Simulation summary

## CaZnTeO₅ (space group C2/c), (110)-oriented surface, 10.1 Å thick film
HISS+SOC results
remark: doubtful: it includes the strain energy of another functional's geometry
surface energy: 0.8 J/m2

## In8Al (space group I4/mmm), (100) surface, 15.2 Å film
HISS results
remark: doubtful: it includes the strain energy of another functional's geometry
surface energy: 0.4 J/m2

## GeSiC (space group I4̄m2), (100)-oriented surface, 6.6 Å thick film
PBEsol results
surface energy: 1.4 J/m2

## Ni3Si4 (space group R-3m), (11-20) surface, 9.0 Å film
PBEsol results
surface energy: 1.9 J/m2

## CaPd₄P₂ (space group P4₂/mnm), (001)-oriented surface, 3.7 Å thick film
r2SCAN+D3(BJ) results
surface energy: 1.5 J/m2

## Co₂PdNi₄ (space group R3m), (112̄0)-oriented surface, 5.0 Å thick film
PBEsol results
surface energy: 2.4 J/m2

## Rh₂Pt (space group I4/mmm), (110)-oriented surface, 9.5 Å thick film
rev-vdW-DF2 results
remark: doubtful: it includes the strain energy of another functional's geometry
surface energy: 2.7 J/m2

## ordered Cd₀.₈Hg₀.₂S₀.₈Te₀.₂ (space group Cm), (010)-oriented surface, 8.4 Å thick film
PET-MAD-S 1.6 (machine-learned potential) results
surface energy: 0.4 J/m2